{"formula": "potassium aluminum hydride", "sg": "#154", "xc": "r2SCAN", "crystallographic density Dx [g/cm³]": 0.97, "ΔE vs. competing phases [meV atom⁻¹]": 25, "cohesive energy per atom [eV atom⁻¹]": 2.55, "experiment": "KAlH4 (Pnma): density 1.24 g/cm³"}
{"formula": "Li3LaCrN3", "sg": "#148", "xc": "r2SCAN", "crystallographic density Dx [g/cm³]": 4.70, "ΔE vs. competing phases [meV atom⁻¹]": 35, "cohesive energy per atom [eV atom⁻¹]": 4.20}
{"formula": "palladium phosphide sulfide", "sg": "#15", "xc": "PBE", "crystallographic density Dx [g/cm³]": 4.55, "ΔE vs. competing phases [meV atom⁻¹]": -53, "cohesive energy per atom [eV atom⁻¹]": 3.87, "experiment": "PdPS (Pbcn): density 5.23 g/cm³ (single crystal, from lattice constants, X-ray diffraction)"}
{"formula": "NpOS", "sg": "P4/nmm", "xc": "r2SCAN", "crystallographic density Dx [g/cm³]": 9.65, "ΔE vs. competing phases [meV atom⁻¹]": -72, "cohesive energy per atom [eV atom⁻¹]": 6.23, "total DOS at the Fermi energy [per eV per atom]": 0.05, "experiment": "density 9.71 g/cm³ (tetragonal)"}
{"formula": "Pb4GeTe5", "sg": "#166", "xc": "r2SCAN+rVV10", "crystallographic density Dx [g/cm³]": 7.86, "ΔE vs. competing phases [meV atom⁻¹]": 26, "cohesive energy per atom [eV atom⁻¹]": 3.28}
{"formula": "Ca2VO4", "sg": "#139", "xc": "r2SCAN", "crystallographic density Dx [g/cm³]": 3.91, "ΔE vs. competing phases [meV atom⁻¹]": 17, "cohesive energy per atom [eV atom⁻¹]": 5.95, "total DOS at the Fermi energy [per eV per atom]": 0.23}
{"formula": "GaRuO4", "sg": "#109", "xc": "r2SCAN", "crystallographic density Dx [g/cm³]": 6.30, "ΔE vs. competing phases [meV atom⁻¹]": 4, "cohesive energy per atom [eV atom⁻¹]": 4.88}
{"formula": "Ti3B4C", "sg": "R-3m", "xc": "PBE", "crystallographic density Dx [g/cm³]": 4.60, "ΔE vs. competing phases [meV atom⁻¹]": 4, "cohesive energy per atom [eV atom⁻¹]": 7.09, "total DOS at the Fermi energy [per eV per atom]": 0.11}
{"formula": "NaLu2TaO6", "sg": "#146", "xc": "r2SCAN+rVV10", "crystallographic density Dx [g/cm³]": 8.49, "ΔE vs. competing phases [meV atom⁻¹]": 60, "cohesive energy per atom [eV atom⁻¹]": 6.94}
{"formula": "Sr2GeS4", "sg": "#11", "xc": "r2SCAN", "crystallographic density Dx [g/cm³]": 3.52, "cohesive energy per atom [eV atom⁻¹]": 4.39, "experiment": "density 3.56 g/cm³ (monoclinic, calculated from X-ray cell)"}
{"formula": "Mn4Fe6O13", "sg": "#217", "xc": "r2SCAN+U", "crystallographic density Dx [g/cm³]": 3.89}
{"formula": "Ti5SiAs2", "sg": "#38", "xc": "r2SCAN", "crystallographic density Dx [g/cm³]": 5.54, "ΔE vs. competing phases [meV atom⁻¹]": 25, "cohesive energy per atom [eV atom⁻¹]": 5.15, "total DOS at the Fermi energy [per eV per atom]": 0.89}
{"formula": "tetragonal Pr2MoO6", "sg": "#142", "xc": "r2SCAN", "crystallographic density Dx [g/cm³]": 5.97, "ΔE vs. competing phases [meV atom⁻¹]": -69}
{"formula": "Lu2Mn6O9", "sg": "#36", "xc": "r2SCAN+U", "crystallographic density Dx [g/cm³]": 6.93}
{"formula": "Ag2MoCl4", "sg": "#124", "xc": "r2SCAN+U+rVV10", "crystallographic density Dx [g/cm³]": 4.45, "ΔE vs. competing phases [meV atom⁻¹]": 176}
{"formula": "H2SeO3", "sg": "#19", "xc": "r2SCAN+D4", "crystallographic density Dx [g/cm³]": 3.21, "ΔE vs. competing phases [meV atom⁻¹]": -8, "experiment": "density 3 g/cm³ (288 K)"}
{"formula": "Li2In", "sg": "#63", "xc": "PBE", "crystallographic density Dx [g/cm³]": 3.79, "ΔE vs. competing phases [meV atom⁻¹]": -11, "cohesive energy per atom [eV atom⁻¹]": 2.14, "total DOS at the Fermi energy [per eV per atom]": 0.28}
{"formula": "LiTiIn2", "sg": "#123", "xc": "r2SCAN", "crystallographic density Dx [g/cm³]": 6.35, "cohesive energy per atom [eV atom⁻¹]": 3.05, "total DOS at the Fermi energy [per eV per atom]": 0.43}
{"formula": "ScMn2Sn", "sg": "#225", "xc": "r2SCAN", "crystallographic density Dx [g/cm³]": 6.44, "cohesive energy per atom [eV atom⁻¹]": 3.61, "total DOS at the Fermi energy [per eV per atom]": 0.539}
{"formula": "RbKAu5", "sg": "R-3m", "xc": "r2SCAN", "crystallographic density Dx [g/cm³]": 9.52, "ΔE vs. competing phases [meV atom⁻¹]": 34, "cohesive energy per atom [eV atom⁻¹]": 2.95, "total DOS at the Fermi energy [per eV per atom]": 0.20}
{"formula": "Li2YScO4", "sg": "#13", "xc": "r2SCAN", "crystallographic density Dx [g/cm³]": 3.92, "ΔE vs. competing phases [meV atom⁻¹]": 82, "cohesive energy per atom [eV atom⁻¹]": 5.96}
{"formula": "Ti3SnH2", "sg": "#131", "xc": "r2SCAN", "crystallographic density Dx [g/cm³]": 5.79, "ΔE vs. competing phases [meV atom⁻¹]": 5, "cohesive energy per atom [eV atom⁻¹]": 4.14, "total DOS at the Fermi energy [per eV per atom]": 0.66}
{"formula": "CaNi4B", "sg": "#191", "xc": "r2SCAN", "crystallographic density Dx [g/cm³]": 6.48, "cohesive energy per atom [eV atom⁻¹]": 4.76, "total DOS at the Fermi energy [per eV per atom]": 0.519}
{"formula": "CdZnCl4", "sg": "C2/m", "xc": "r2SCAN+rVV10", "crystallographic density Dx [g/cm³]": 3.67, "ΔE vs. competing phases [meV atom⁻¹]": 16, "cohesive energy per atom [eV atom⁻¹]": 2.79}
{"formula": "K2PdO3", "sg": "#12", "xc": "PBE", "crystallographic density Dx [g/cm³]": 4.41, "ΔE vs. competing phases [meV atom⁻¹]": 114, "cohesive energy per atom [eV atom⁻¹]": 3.35, "experiment": "K2PdO3 (orthorhombic): density 3.6 g/cm³ (single crystal, X-ray density, X-ray diffraction)"}
{"formula": "ZrVF6", "sg": "#194", "xc": "r2SCAN+U", "crystallographic density Dx [g/cm³]": 3.13, "ΔE vs. competing phases [meV atom⁻¹]": 52}
{"formula": "Ba3FeN3", "sg": "P63/m", "xc": "r2SCAN", "crystallographic density Dx [g/cm³]": 5.38, "ΔE vs. competing phases [meV atom⁻¹]": -56, "total DOS at the Fermi energy [per eV per atom]": 0.07}
{"formula": "Rb2Mg2AsP", "sg": "#38", "xc": "r2SCAN+rVV10", "crystallographic density Dx [g/cm³]": 3.16, "ΔE vs. competing phases [meV atom⁻¹]": 52, "cohesive energy per atom [eV atom⁻¹]": 2.75}
{"formula": "Sc2W3C5", "sg": "#194", "xc": "PBE", "crystallographic density Dx [g/cm³]": 10.59, "ΔE vs. competing phases [meV atom⁻¹]": 4, "cohesive energy per atom [eV atom⁻¹]": 7.61, "total DOS at the Fermi energy [per eV per atom]": 0.29}
{"formula": "GdNiZn", "sg": "#189", "xc": "PBE", "crystallographic density Dx [g/cm³]": 8.49, "ΔE vs. competing phases [meV atom⁻¹]": -18, "cohesive energy per atom [eV atom⁻¹]": 3.62, "total DOS at the Fermi energy [per eV per atom]": 0.81}
{"formula": "lithium iron arsenide", "sg": "#119", "xc": "r2SCAN", "crystallographic density Dx [g/cm³]": 4.61, "cohesive energy per atom [eV atom⁻¹]": 3.33}
{"formula": "BiAlO3", "sg": "#8", "xc": "optB86b-vdW", "crystallographic density Dx [g/cm³]": 7.91, "ΔE vs. competing phases [meV atom⁻¹]": 28, "experiment": "BiAlO3 (perovskite, R3c): density 8.201 g/cm³ (from unit-cell volume)"}